Calculated properties

InTiO in P321
functional: r²SCAN
calculated density: 6.14 g/cc
E_coh: 5.13 eV/atom
total density of states (TDOS) at EF: 0.28 per eV per atom

Ti2RuOs in Fm-3m
functional: r²SCAN
E_form: -0.8 eV/atom

CsBa3PbBi in Pmc21
functional: r2SCAN+rVV10
calculated density: 5.77 g/cc
energy relative to the most stable decomposition products: 31 meV/atom
E_coh: 2.99 eV/atom

Sr3V2MoGe3 in Pmma
functional: r²SCAN
calculated density: 5.31 g/cc
energy relative to the most stable decomposition products: 61 meV/atom
E_coh: 4.03 eV/atom
total density of states (TDOS) at EF: 0.52 per eV per atom

MoS2 in P-62c
functional: evGW0 from r2SCAN
minimum direct band gap (evGW0): 1.83 eV

WMo2N6 in I41/amd
functional: r²SCAN
calculated density: 3.33 g/cc
energy relative to the most stable decomposition products: 275 meV/atom
E_coh: 5.50 eV/atom

AuTaSe in Pnma
functional: r2SCAN+rVV10
theoretical energy gap: 0.0 eV

Y2Ti2Si3 in R-3m
functional: r²SCAN
theoretical energy gap: 0.0 eV

Sb2Si3S6 in P-1
functional: r2SCAN+rVV10
E_form: -0.6 eV/atom

FeGe in F-43m, no spin
functional: r²SCAN
E_form: 1.2 eV/atom

SrW5Si3 in Cmcm
functional: the learned potential PET-MAD, at its own relaxed structure and not DFT's
MLIP-relaxed volume: 17.75 Å3/atom
ML-potential energy of formation for structures optimised with the same potential: -0.031 eV/atom
energy relative to competing phases from a machine-learning potential at its own optimized geometries: 197 meV/atom

Zr2SiN4 in P212121
functional: r²SCAN
calculated density: 5.17 g/cc
energy relative to the most stable decomposition products: 35 meV/atom
E_coh: 6.63 eV/atom

VCr2Cu in P4mm
functional: r²SCAN
V/N: 13 Å3/atom

ScMn3Si in Pm
functional: r²SCAN
maximum local magnetic moment: 3.71 μ_B
μ_0M_s: 0.06 T
spin polarization ratio at the Fermi energy (absolute value): 6 %
ferromagnetic stabilization energy relative to the lowest competing magnetic order: -210 meV per magnetic atom

Mg2Cr2S5 in P2/m
functional: r2SCAN+rVV10
remark: the magnetic order is undecided
maximum local magnetic moment: 2.80 μ_B
μ_0M_s: 0.43 T
ferromagnetic stabilization energy relative to the lowest competing magnetic order: 0.0 meV per magnetic atom

BiIn3Te6 in P-31m
functional: r2SCAN+rVV10
theoretical energy gap: 0.6 eV